Calculations on Co₂FeZr₂ (Immm) with DFT (r2SCAN) yield a net magnetic moment μ of 0.6 μ_B/atom.